crystal; space group; method; calculated bandgap energy [eV]
Rb2MgPa2Se6; C2/m; r2SCAN+rVV10; 0.66
Mg2(OH)3Cl; Pnma; HSE06; 6.84
ZnSnP2O7; P-1; HSE06; 4.27
C33H33Fe3MoO3P3; R3; HSE06; 4.42
Bi2IrS4Br; C2/m; r2SCAN+rVV10; 0.86
C13H14N4OS; P21; HSE06; 3.81
CaIrGaSn; Amm2; HSE06; 0.00
K2ZnGeTe4; I-42m; HSE06; 1.01